Simulation summary

Within PBEsol, the (010) VAu surface [#11] (d_slab = 8.2 Å) is found to have a vacuum work function of 4.34 eV.